amorphous In-Ga mixed oxide with a molar In-to-Ga ratio of 1:5, O atom (bonded to 1 In and 2 Ga at 1.81 to 2.25 Å), pristine structure from quench run 8
functional: r2SCAN with semicore states
remark: such values missed their lab check; a learned potential made the glass
quadrupole coupling C_Q of ¹⁷O: 5.35 MHz

Hf₀.₂₅Zr₀.₇₅O₂:Gd (Pca2₁, 6.25% cation-site substitution, 1.56% of O sites vacant for charge balance), no applied stress, random alloy modelled by one Zr₂₃Hf₇Gd₂O₆₃ SQS, single-domain, axis convention: 1 the longest axis, 3 parallel to P on the fluorite-referenced branch
functional: r2SCAN+rVV10
remark: not checked against measurements
piezoelectric constant e33: -1.58 C/m²
piezoelectric constant e31: -1.39 C/m²
piezoelectric constant e32: -1.76 C/m²
piezoelectric constant e15: -0.20 C/m²
piezoelectric constant e24: 0.66 C/m²

baddeleyite (zirconium(IV) oxide), silicon substitutional on zirconium next to a silicon substitutional on zirconium, charge +1, spin 1/2, about C1 symmetry, nucleus: Si with 6 O at 1.77 to 1.90 Å, part of the defect, 5.01 Å from the atom with the most spin
functional: DD-PBE0 on HSE06 geometries
remark: the isotropic part lacks core polarization
isotropic ²⁹Si hyperfine coupling a: -0.23 MHz
axial ²⁹Si hyperfine coupling b (A∥ = a + 2b): -0.23 MHz

pristine Si₀.₅Ge₀.₅(100) with buckled dimers in a p(2×2) arrangement, Cl atom (bonded to Zr, and to Si of the surface; one of 2 alike) of intact adsorbed ZrCl4, θ = 0.82 nm⁻²
functional: r2SCAN on r2SCAN+rVV10 geometries
remark: one random arrangement of the alloy
Bader charge of Cl (ground state): -0.71 e
Bader charge of Cl (with the core hole, counting its charge): -0.05 e
adsorbate's gain of Bader electrons with the core hole (which overstates the charge transfer): 0.26

reaction Ir(MeCp)(cod)* → Ir(MeCp)* + cod* on Ir(211) precovered with 5.5 H per nm², 1.82 nm² cell, cod: 1,5-cyclooctadiene
functional: RPBE//rev-vdW-DF2
remark: the barrier may be far too high, as the path may not begin at the reactant's lowest pose; a lower path may have been missed; any barrier to entering the layer is left out
energy of the transition state relative to the gas-phase reactant: 1.30 eV

zincblende cadmium(II) telluride in F-43m, arsenic substitutional on tellurium next to a phosphorus substitutional on tellurium, charge +2, C1 symmetry, local vibrational mode: the highest of 5 found about its light atoms, mainly a stretch of As-P
functional: PBEsol at r2SCAN's lattice
remark: the defect has a further local mode, which wasn't calculated
harmonic wavenumber (64-site cell, one k-point): 324 cm-1

3R-MoS2 in R3m, interstitial Pd, in the growth that favours it most, with chemical potentials relative to the elements of -0.01 eV for Pd
functional: r2SCAN+rVV10 with HSE06 band edges
remark: a lower state may be missing; not checked against measurements
formation energy with Fermi level at valence band top (charge 0): 1.36 eV
formation energy with Fermi level in mid gap: 1.36 eV

near-interface C_O plus H in an a-SiO₂/a-InGaZnO₄ stack, 1.2 Å deep in a-SiO₂, measured from interface 1
functional: DFT-HSE06
remark: one site in one model; its depth differs with its charge
net spin moment (charge state +1): 0.00 μB